Calculated properties

1. ZnCdTe2 (P-4m2, #115), Bi at the Cd position, doped with 12.5% bismuth: r2SCAN meta-GGA (remark: doubtful: the moment doesn't fit the electron count, so bands are partly filled on this k-mesh) calculated maximum gap around the Fermi energy 1.306 eV, calculated HOMO-LUMO gap 0.000 eV
2. MgHfSi2O7 (C2): DFT (PBEsol) calculated maximum gap around the Fermi energy 4.722 eV, calculated HOMO-LUMO gap 4.722 eV